First-principles data

r²SCAN run on NaLiMnO₃ in Fdd2, #43 finished: maximum site-projected spin moment = 2.950 μ_B